First-principles data

Task: estimate the RPBE result for Ba5V5O14(11-20) in P-3m1.
Answer: DFT-RPBE adsorption energy E_ads of H -0.74 eV, CH3 adsorption energy (RPBE) 0.09 eV and RPBE-calculated ΔE_ads(H) − ΔE_ads(CH3) -0.83 eV